{"formula": "RuNb5Ta4", "sg": "P4/mmm, #123", "xc": "DFT-r2SCAN", "L* value": 80, "a*": 3, "b* coordinate in CIELAB colour space": 5, "CIELAB chroma": 6}
{"formula": "Sr2ScRh4Sn3", "sg": "P-4m2", "xc": "DFT-r2SCAN", "L* value": 74, "a*": 0.00, "b* coordinate in CIELAB colour space": -4, "CIELAB chroma": 4}
{"formula": "PtRhScY", "sg": "P4mm, #99", "xc": "DFT-r2SCAN", "L* value": 76, "a*": 0.00, "b* coordinate in CIELAB colour space": 21, "CIELAB chroma": 21}
{"formula": "BaCa2Ge2", "sg": "P21/m", "xc": "DFT-r2SCAN", "L* value": 74, "a*": -3, "b* coordinate in CIELAB colour space": -3, "CIELAB chroma": 4}
{"formula": "HgBiAs", "sg": "R3m", "xc": "r2SCAN+rVV10", "L* value": 79, "a*": -4, "b* coordinate in CIELAB colour space": -4, "CIELAB chroma": 6}
{"formula": "Ca2PtCu3Ga4", "sg": "P-4m2", "xc": "DFT-r2SCAN", "L* value": 88, "a*": -1, "b* coordinate in CIELAB colour space": 7, "CIELAB chroma": 7}
{"formula": "RhCu6Zn", "sg": "P-6m2", "xc": "DFT-r2SCAN", "L* value": 85, "a*": 0.00, "b* coordinate in CIELAB colour space": 5, "CIELAB chroma": 5}
{"formula": "Ni3LaAs2", "sg": "C2/m, #12", "xc": "DFT-r2SCAN", "L* value": 75, "a*": -1, "b* coordinate in CIELAB colour space": 4, "CIELAB chroma": 5}
{"formula": "Ba2AuZn4Ga3", "sg": "P-4m2", "xc": "DFT-r2SCAN", "L* value": 82, "a*": 1, "b* coordinate in CIELAB colour space": 7, "CIELAB chroma": 7}
{"formula": "SnZnAu4La2", "sg": "P-3m1, #164", "xc": "DFT-r2SCAN", "L* value": 77, "a*": 0.00, "b* coordinate in CIELAB colour space": 7, "CIELAB chroma": 7}
{"formula": "Sc6As2TeS3", "sg": "C2/m, #12", "xc": "DFT-r2SCAN", "L* value": 60, "a*": -1, "b* coordinate in CIELAB colour space": 1, "CIELAB chroma": 1}
{"formula": "ordered W0.125Mo0.875", "sg": "R-3m, #166", "xc": "DFT-r2SCAN", "L* value": 81, "a*": 1, "b* coordinate in CIELAB colour space": -1, "CIELAB chroma": 1}
{"formula": "Cu3Si", "sg": "Pmm2", "xc": "DFT-r2SCAN", "L* value": 85, "a*": 5, "b* coordinate in CIELAB colour space": 8, "CIELAB chroma": 10}
{"formula": "Mn3Si4", "sg": "I4/mmm, #139", "xc": "DFT-r2SCAN", "L* value": 75, "a*": -2, "b* coordinate in CIELAB colour space": 3, "CIELAB chroma": 3}
{"formula": "Y2IrAl", "sg": "P21/m", "xc": "DFT-r2SCAN", "L* value": 77, "a*": 4, "b* coordinate in CIELAB colour space": 9, "CIELAB chroma": 10}
{"formula": "Au2IrMg4", "sg": "R-3m, #166", "xc": "DFT-r2SCAN", "L* value": 82, "a*": -3, "b* coordinate in CIELAB colour space": -4, "CIELAB chroma": 5}
{"formula": "IrRhSr2", "sg": "Amm2, #38", "xc": "DFT-r2SCAN", "L* value": 71, "a*": 1, "b* coordinate in CIELAB colour space": 1, "CIELAB chroma": 1}
{"formula": "In4Mg4Sr3", "sg": "Immm, #71", "xc": "DFT-r2SCAN", "L* value": 84, "a*": -4, "b* coordinate in CIELAB colour space": 0.00, "CIELAB chroma": 4}
{"formula": "MgCa5", "sg": "Cmmm, #65", "xc": "DFT-r2SCAN", "L* value": 90, "a*": -2, "b* coordinate in CIELAB colour space": 8, "CIELAB chroma": 8}
{"formula": "La4BBr5", "sg": "C2/m, #12", "xc": "r2SCAN+rVV10", "L* value": 49, "a*": -3, "b* coordinate in CIELAB colour space": 3, "CIELAB chroma": 4}
{"formula": "Ga4Ir5La2", "sg": "Fmmm, #69", "xc": "DFT-r2SCAN", "L* value": 77, "a*": 2, "b* coordinate in CIELAB colour space": 0.00, "CIELAB chroma": 2}
{"formula": "Ru3NiP4", "sg": "Pm, #6", "xc": "DFT-r2SCAN", "L* value": 74, "a*": 1, "b* coordinate in CIELAB colour space": 1, "CIELAB chroma": 2}
{"formula": "Mo4Nb3Ti", "sg": "Pmmm, #47", "xc": "DFT-r2SCAN", "L* value": 79, "a*": 2, "b* coordinate in CIELAB colour space": 0.00, "CIELAB chroma": 2}
{"formula": "Rh4BaB4", "sg": "P42/n, #86", "xc": "DFT-r2SCAN", "L* value": 75, "a*": -1, "b* coordinate in CIELAB colour space": 2, "CIELAB chroma": 3}